{"formula": "substitutional Sb at a site 4.3 Å below the Rh(111) surface", "xc": "RPBE on rescaled rev-vdW-DF2 geometries", "remark": "the same calculation in rev-vdW-DF2 missed its lab check on pure metals", "substitution energy (Sb taken from gaseous SbH3 minus 3/2 H2, Rh returned to solid Rh) [eV]": -1.29}
{"formula": "Ga_Mo in the outermost atomic layer of Mo(111)", "xc": "RPBE on rescaled rev-vdW-DF2 geometries", "remark": "the same calculation in rev-vdW-DF2 missed its lab check on pure metals", "substitution energy (Ga taken from gaseous GaH3 minus 3/2 H2, Mo returned to solid Mo) [eV]": -2.50, "segregation energy (from the like site 5.2 Å deep, negative if this site is favored) [eV]": -1.71}
{"formula": "Si in place of one Nb atom in the top plane of the Nb(110) surface", "xc": "BEEF-vdW on rescaled rev-vdW-DF2 geometries", "remark": "the same calculation in rev-vdW-DF2 missed its lab check on pure metals", "substitution energy (Si taken from solid Si, Nb returned to solid Nb) [eV]": -1.31, "segregation energy (from the like site 4.6 Å deep, negative if this site is favored) [eV]": -0.25}
{"formula": "Si-terminated NiSi₂(111) slab with one Al atom substituted for Si in its uppermost atomic plane", "xc": "rev-vdW-DF2", "remark": "this method missed its lab check on pure metals", "substitution energy (Al taken from solid Al, Si returned to solid Si) [eV]": -0.32, "segregation energy (from the like site 4.6 Å deep, negative if this site is favored) [eV]": 0.47}
{"formula": "substitutional Cl at a site 3.8 Å below the Ir(100) surface", "xc": "RPBE on rescaled rev-vdW-DF2 geometries", "remark": "the same calculation in rev-vdW-DF2 missed its lab check on pure metals; the real surface reconstructs, unlike this one", "substitution energy (Cl taken from gaseous HCl minus ½ H2, Ir returned to solid Ir) [eV]": 5.46}
{"formula": "Al-terminated NiAl(100) slab with one O atom substituted for Al in its uppermost atomic plane", "case": "O relaxes off the site", "xc": "r2SCAN+rVV10 on rescaled rev-vdW-DF2 geometries", "remark": "the same calculation in rev-vdW-DF2 missed its lab check on pure metals; the clean slab may be magnetic; metastable, as the impurity lies over 1 eV lower away from the site", "substitution energy (O taken from gaseous H2O minus H2, Al returned to solid Al) [eV]": 1.27}
{"formula": "one magnesium atom incorporated on the silicon sublattice of NiSi at 0.3 Å below the Ni/Si-terminated (111) face", "case": "axes b < a < c", "xc": "RPBE on rescaled rev-vdW-DF2 geometries", "remark": "the same calculation in rev-vdW-DF2 missed its lab check on pure metals", "substitution energy (Mg taken from solid Mg, Si returned to solid Si) [eV]": -0.08, "segregation energy (from the like site 4.9 Å deep, negative if this site is favored) [eV]": -0.68}
{"formula": "Sb_Ta in TaSi₂(101̄2) (Si-terminated, site depth 1.2 Å)", "case": "Sb relaxes off the site", "xc": "BEEF-vdW on rescaled rev-vdW-DF2 geometries", "remark": "the same calculation in rev-vdW-DF2 missed its lab check on pure metals", "substitution energy (Sb taken from gaseous SbH3 minus 3/2 H2, Ta returned to solid Ta) [eV]": 0.46}
{"formula": "gallium incorporated at one Si lattice site 1.5 Å beneath the CoSi₂(111) surface (Si-terminated)", "xc": "RPBE on rescaled rev-vdW-DF2 geometries", "remark": "the same calculation in rev-vdW-DF2 missed its lab check on pure metals; the thin clean slab is slightly more stable with its upper planes slid", "substitution energy (Ga taken from gaseous GaH3 minus 3/2 H2, Si returned to solid Si) [eV]": -0.39, "segregation energy (from the like site 6.1 Å deep, negative if this site is favored) [eV]": 0.09}
{"formula": "one substitutional fluorine atom on the molybdenum sublattice 4.6 Å below the hexagonal MoSi₂(101̄1) surface terminated by silicon", "case": "F relaxes off the site", "xc": "rev-vdW-DF2", "remark": "this method missed its lab check on pure metals", "substitution energy (F taken from gaseous HF minus ½ H2, Mo returned to solid Mo) [eV]": 3.54}
{"formula": "Si/Ti-terminated (210) face of TiSi with one nitrogen atom substituted at a top-layer silicon site", "case": "axes b < c < a", "xc": "r2SCAN+rVV10 on rescaled rev-vdW-DF2 geometries", "remark": "the same calculation in rev-vdW-DF2 missed its lab check on pure metals", "substitution energy (N taken from gaseous NH3 minus 3/2 H2, Si returned to solid Si) [eV]": 0.80, "segregation energy (from the like site 5.0 Å deep, negative if this site is favored) [eV]": -0.74}
{"formula": "Pd in place of one Ru atom in the top plane of the Ru(0001) surface", "xc": "r2SCAN+rVV10 on rescaled rev-vdW-DF2 geometries", "remark": "the same calculation in rev-vdW-DF2 missed its lab check on pure metals", "substitution energy (Pd taken from solid Pd, Ru returned to solid Ru) [eV]": -0.25, "segregation energy (from the like site 4.2 Å deep, negative if this site is favored) [eV]": -0.73}
{"formula": "Co/Si-terminated CoSi(100) with one Co atom 3.0 Å below the surface replaced by Sn", "xc": "BEEF-vdW on rescaled rev-vdW-DF2 geometries", "remark": "the same calculation in rev-vdW-DF2 missed its lab check on pure metals; the clean slab may be magnetic; metastable, as a structure with a displaced host atom lies over 1 eV lower", "substitution energy (Sn taken from solid α-Sn, Co returned to ferromagnetic solid Co) [eV]": 4.09}
{"formula": "Pt in place of one Rh atom 2.3 Å below the Al/Rh-terminated RhAl(110) surface", "xc": "BEEF-vdW on rescaled rev-vdW-DF2 geometries", "remark": "the same calculation in rev-vdW-DF2 missed its lab check on pure metals", "substitution energy (Pt taken from solid Pt, Rh returned to solid Rh) [eV]": 0.17, "segregation energy (from the like site 4.3 Å deep, negative if this site is favored) [eV]": -0.19}
{"formula": "C in place of one Ru atom 1.3 Å below the Al-terminated RuAl(100) surface", "case": "C relaxes off the site", "xc": "rev-vdW-DF2", "remark": "this method missed its lab check on pure metals", "substitution energy (C taken from gaseous CH4 minus 2 H2, Ru returned to solid Ru) [eV]": 3.85, "segregation energy (from the like site 4.3 Å deep, negative if this site is favored) [eV]": -0.01}
{"formula": "Ga_Zr in ZrSi₂(021) (Si-terminated, site depth 1.1 Å)", "case": "axes c < a < b, Ga relaxes off the site", "xc": "r2SCAN+rVV10 on rescaled rev-vdW-DF2 geometries", "remark": "the same calculation in rev-vdW-DF2 missed its lab check on pure metals", "substitution energy (Ga taken from gaseous GaH3 minus 3/2 H2, Zr returned to solid Zr) [eV]": 1.56}
{"formula": "Ti_Cu in the outermost atomic layer of Cu(100)", "xc": "RPBE on rescaled rev-vdW-DF2 geometries", "remark": "the same calculation in rev-vdW-DF2 missed its lab check on pure metals; magnetic, but relaxed without spin", "substitution energy (Ti taken from solid Ti, Cu returned to solid Cu) [eV]": 0.71, "segregation energy (from the like site 5.4 Å deep, negative if this site is favored) [eV]": 0.59}
{"formula": "silver incorporated at one Si lattice site 4.5 Å beneath the IrSi(011) surface (Si-terminated)", "case": "axes b < a < c", "xc": "RPBE on rescaled rev-vdW-DF2 geometries", "remark": "the same calculation in rev-vdW-DF2 missed its lab check on pure metals; a whole plane shifted sideways, so it may depend on the slab's size", "substitution energy (Ag taken from solid Ag, Si returned to solid Si) [eV]": 3.57}
{"formula": "Pt_Ti in the outermost atomic layer of Ti(0001)", "xc": "BEEF-vdW on rescaled rev-vdW-DF2 geometries", "remark": "the same calculation in rev-vdW-DF2 missed its lab check on pure metals; magnetic, but relaxed without spin", "substitution energy (Pt taken from solid Pt, Ti returned to solid Ti) [eV]": -2.12, "segregation energy (from the like site 4.5 Å deep, negative if this site is favored) [eV]": -0.44}
{"formula": "Ta in place of one Mo atom 2.4 Å below the Si-terminated Mo3Si(110) surface", "xc": "rev-vdW-DF2", "remark": "this method missed its lab check on pure metals", "substitution energy (Ta taken from solid Ta, Mo returned to solid Mo) [eV]": -0.09, "segregation energy (from the like site 4.1 Å deep, negative if this site is favored) [eV]": 0.08}
{"formula": "single Zn_Al defect 4.7 Å beneath the Al-terminated (001) surface of θ-CuAl₂", "xc": "RPBE on rescaled rev-vdW-DF2 geometries", "remark": "the same calculation in rev-vdW-DF2 missed its lab check on pure metals", "substitution energy (Zn taken from solid Zn, Al returned to solid Al) [eV]": 0.24}
{"formula": "N in place of one Rh atom 0.5 Å below the Si-terminated MnP-type RhSi(011) surface", "case": "axes b < a < c, N relaxes off the site", "xc": "rev-vdW-DF2", "remark": "this method missed its lab check on pure metals", "substitution energy (N taken from gaseous NH3 minus 3/2 H2, Rh returned to solid Rh) [eV]": 2.68, "segregation energy (from the like site 3.3 Å deep, negative if this site is favored) [eV]": -0.50}
{"formula": "Al_Ti defect at a depth of 2.8 Å in Si/Ti-terminated C54-TiSi₂(131)", "case": "axes a < b < c", "xc": "BEEF-vdW on rescaled rev-vdW-DF2 geometries", "remark": "the same calculation in rev-vdW-DF2 missed its lab check on pure metals", "substitution energy (Al taken from solid Al, Ti returned to solid Ti) [eV]": 2.89, "segregation energy (from the like site 4.6 Å deep, negative if this site is favored) [eV]": 0.22}
{"formula": "one iridium atom incorporated on the scandium sublattice of Al₃Sc at 2.6 Å below the Al/Sc-terminated (111) face", "xc": "r2SCAN+rVV10 on rescaled rev-vdW-DF2 geometries", "remark": "the same calculation in rev-vdW-DF2 missed its lab check on pure metals", "substitution energy (Ir taken from solid Ir, Sc returned to solid Sc) [eV]": 0.76, "segregation energy (from the like site 4.9 Å deep, negative if this site is favored) [eV]": -0.72}